AlBe2CuTe4 (I-42m), (102) surface plane; r2SCAN+rVV10; IP: 5.2 eV
BaK2As6 (Pa-3); DFT-HSE06; calculated smallest valence-to-conduction band separation at the same k-point: 0.70 eV; calculated density: 3.91 g/cm3